DFT results

HSE predicts that orthorhombic GaAlAs2 (Pna2_1, no. 33) has a net moment of 0.00 μB/atom.